Calculated properties

Ca2HoTaO6 [P21/c], (001) surface, on: cation by r2SCAN => adsorption energy of CO on a metal or metalloid ion -0.44 eV